DFT results

Pt4AuCu (space group P4/mmm) | DFT-r2SCAN | DOS within ~0.4 eV of EF 1.042 states/eV per atom
FePt2Ni (space group P4/mmm), Co_Fe, 25% Co-doped | optB86b-vdW | DOS within ~0.4 eV of EF 1.079 states/eV per atom | spin polarisation in the vicinity of the Fermi level -48.54 % | net spin magnetization integrated over the cell 17.21 μ_B | largest atomic spin magnetic moment 3.053 μ_B
Ru3Pt (space group P6_3/mmc) | DFT-PBEsol | DOS within ~0.4 eV of EF 1.094 states/eV per atom
PtCoO2 (space group R-3m), Ga substituting for Pt, 1 in 7 | DFT-HSE06 (remark: doubtful) | DOS within ~0.4 eV of EF 0.065 states/eV per atom
Ca3La5Se8 (space group R-3m), Ca_Se⁰ (next to 3 Ca and 3 La), simulation box of 32 atoms | OFR2 | DOS within ~0.4 eV of EF 0.521 states/eV per atom
Sc2NbZn (space group P4/mmm) | mTASK | DOS within ~0.4 eV of EF 0.712 states/eV per atom
Sc6P2Te3S (space group P-1), As_P, site fraction 1/6 | DFT-HSE06 | DOS within ~0.4 eV of EF 0.346 states/eV per atom
Ba3ZrRu2O9 (space group P6_3/mmc), W_Ru, site fraction 1/4 | revTPSS | DOS within ~0.4 eV of EF 0.345 states/eV per atom
Hf2WCr3 (space group R-3m), Zr_Hf, 6.25% Zr-doped | DFT-r2SCAN | DOS within ~0.4 eV of EF 0.611 states/eV per atom
BaCa2Zn2Ga2 (space group R-3m), V_Ga⁰, simulation box of 28 atoms | DFT-HSE06 (remark: doubtful: the average over energy may be far from the value at the Fermi level itself, and can even change the other way) | DOS within ~0.4 eV of EF 0.365 states/eV per atom
Mg2Sc3Ag (space group P4/mmm), V_Mg⁰, simulation box of 24 atoms | optB88-vdW | DOS within ~0.4 eV of EF 1.216 states/eV per atom
Y6In2C (space group Fm-3m), N_C, site fraction 1/4 | MS1 | DOS within ~0.4 eV of EF 0.708 states/eV per atom
Mg4CuO5 (space group I4/mmm), Au_Cu, site fraction 1/5 | DFT-r2SCAN | DOS within ~0.4 eV of EF 0.125 states/eV per atom | spin polarisation in the vicinity of the Fermi level -11.48 % | net spin magnetization integrated over the cell 3.229 μ_B | largest atomic spin magnetic moment 0.542 μ_B
Ti2VB2 (space group P4/mbm) | DFT-r2SCAN | DOS within ~0.4 eV of EF 0.857 states/eV per atom
TaNb2SiC4 (space group P3m1), N_C (next to 3 Nb and 1 Si), site fraction 1/16 | r2SCAN-L | DOS within ~0.4 eV of EF 0.429 states/eV per atom
UMoB4 (space group Cmmm), Ta_U, site fraction 1/4 | DFT (LDA) | DOS within ~0.4 eV of EF 0.668 states/eV per atom | largest atomic spin magnetic moment 0.000 μ_B
Au3CuSn4 (space group P-3m1), neutral Au vacancy (site 2 of 4), 48-atom cell | SOGGA11 | DOS within ~0.4 eV of EF 0.356 states/eV per atom
CaCu2Ge (space group P6_3/mmc) | DFT-r2SCAN | DOS within ~0.4 eV of EF 0.324 states/eV per atom
MgSc5 (space group P-6m2) | r2SCAN+rVV10 | DOS within ~0.4 eV of EF 1.582 states/eV per atom
HfZr5Ru4 (space group P4/mmm) | LDA (VWN) | DOS within ~0.4 eV of EF 0.633 states/eV per atom
A15 trichromium silicide, As_Cr, site fraction 1/24 | DFT (LDA) | DOS within ~0.4 eV of EF 0.735 states/eV per atom
CaAg2Zn9 (space group C2/m), V_Zn⁰ (site 3 of 3), simulation box of 36 atoms | vdW-DF3-opt2 (remark: doubtful: a label or description may not fit the structure that was computed) | DOS within ~0.4 eV of EF 0.274 states/eV per atom
Zr2Ti4NbN7 (space group R-3m) | DFT-r2SCAN | DOS within ~0.4 eV of EF 0.394 states/eV per atom
V6IrNi (space group Pm-3), Au_Ir, site fraction 1/4 | DFT-r2SCAN | DOS within ~0.4 eV of EF 1.054 states/eV per atom
Ta5Mo4 (space group P-3m1), Hf substituting for Ta (site 3 of 3), 1 in 20 | SG4 | DOS within ~0.4 eV of EF 0.848 states/eV per atom
L12 TaRh3 (space group Pm-3m) | HISS | DOS within ~0.4 eV of EF 0.340 states/eV per atom
CaAg5In (space group I-4m2) | DFT (LDA) | DOS within ~0.4 eV of EF 0.379 states/eV per atom
Mg2In9Ga (space group P4/mmm), Mg_i⁰, simulation box of 24 atoms | optB88-vdW | DOS within ~0.4 eV of EF 0.391 states/eV per atom
D03 Fe3Ga, Sn_Fe (next to 4 Fe and 4 Ga), site fraction 1/24 | r2SCAN+rVV10 (remark: doubtful: the average over energy may be far from the value at the Fermi level itself, and can even change the other way) | DOS within ~0.4 eV of EF 0.659 states/eV per atom
Ir2CuAl4 (space group R-3m), V_Al⁰ (10-fold site), simulation box of 49 atoms | DFT-r2SCAN | DOS within ~0.4 eV of EF 0.230 states/eV per atom
HfZr2Se3Te3 (space group P3m1), Bi_Te (site 3 of 3), site fraction 1/12 | rVV10 | DOS within ~0.4 eV of EF 0.320 states/eV per atom
Ca2IrNi4Sb3 (space group C222) | optB86b-vdW | DOS within ~0.4 eV of EF 0.848 states/eV per atom